La3Ag3In [P-1] by HSE06 (remark: doubtful: it includes the strain energy of another functional's geometry) -> enthalpy of formation -0.32 eV/atom
TiNbW2Al12 [Pmmm], neutral titanium-on-aluminum antisite (Ti_Al) (site 4 of 6), 32-atom cell by mBEEF -> D(E) averaged from about 0.4 eV below to about 0.4 eV above EF 0.362 states/eV per atom
ZrBr2Cl [Amm2], neutral chlorine vacancy (V_Cl), 32-atom cell, from the pure elements by optB88-vdW (remark: doubtful: it includes the strain energy of another functional's geometry) -> energy of formation 4.49 eV
Li3SrNb4O12 [Im-3], neutral oxygen vacancy (V_O), 40-atom cell, from the pure elements by LDA (remark: doubtful: it includes the strain energy of another functional's geometry) -> energy of formation 6.84 eV